Simulation summary

Formula  Symmetry  System  expt.  Theory  Remark  Theoretical energy gap [eV]
CoPtAuAgSn4  Cm  -  -  HISS  -  0.00
TiSi2O6  #5  +3.6% strain applied along the [010] axis  -  HSE  -  6.04
C5H13Cl3N2Zn  #4  -  -  DFT-LDA  -  4.82
MnAlB  #65  -  -  HSE  -  0.00
Ni2Pd8Ga  C2/m  no spin  -  OFR2  -  0.00
In3Al2P2Sb3  #160  -  -  vdW-DF2  -  0.00
C8H6N2O2Te4  P-1  +2% biaxial strain in the (010) plane, other dimensions held  -  HSE06+D3(BJ)  -  0.24
ReW3Se7Te  #156  -  -  optB88-vdW  -  0.00
Mg2Ga2S5  #164  under biaxial strain of +1% in the (0001) plane  -  sX-LDA  -  1.94
Y3Co4As4  #71  -  -  HSE  -  0.00
MgZrIrIn  #216  -  -  r2SCAN+rVV10  -  0.91
ZrPt5Co2  I4/mmm  spins alternating (110) planes  -  HSE12s  -  0.00
Ti3TaAl2N2  #187  -  -  r²SCAN  -  0.00
IrGe  #12  -  IrGe (phase not stated): band gap = 0 eV (a metal, no gap)  GGA-PBEsol  -  0.00
C6H4Br2S  #14  -  -  r2SCAN+D4  -  2.93
Zr2FeIn3  P63/mmc  -  -  DFT-LDA  not the ground state  0.00